Calculated properties

[HSE06 hybrid DFT] B3 BeS, (110) plane strained biaxially by -1%: calculated bandgap energy = 3.93 eV [experiment: unstrained BeS (F-43m): band gap 5.5 eV]
[HSE06 hybrid DFT] CrHfPt4 (Pmmm) (remark: not the ground state): calculated bandgap energy = 0.00 eV
[PBEsol+D3(BJ)] zinc blende HgSe (F-43m): calculated bandgap energy = 0.00 eV [experiment: band gap 0.0 eV (zero-gap material)]
[r2SCAN meta-GGA] Ge2P6SiZn3 (C2): calculated bandgap energy = 0.65 eV
[HSE06 hybrid DFT] orthorhombic Ag3Sn, +0.75% strain applied along the [010] axis: calculated bandgap energy = 0.00 eV [experiment: unstrained Ag3Sn (Pmmn): band gap 0 eV (a metal, no gap)]
[r2SCAN+SOC] B3GaInSb5 (Cm): calculated bandgap energy = 0.00 eV
[HSE06 hybrid DFT] Ta2Co3Cu (R-3m), +4.5% shear strain between [0001] and [1-100]: calculated bandgap energy = 0.00 eV
[HSE06+D3(BJ)] PtS3TeZr (P3m1), (0001) plane strained biaxially by -0.5%: calculated bandgap energy = 0.28 eV
[r2SCAN meta-GGA] S5TeZn6 (Cm), -1% strain applied along the [010] axis: calculated bandgap energy = 1.26 eV
[r2SCAN+D3(BJ)] HgGa4As4S (R3m): calculated bandgap energy = 0.78 eV
[PBE0@PBE] Ba2SbCl (R-3m): calculated bandgap energy = 2.02 eV
[DFT (PBEsol)] Li2MgSiTe4 (I-42m): calculated bandgap energy = 1.50 eV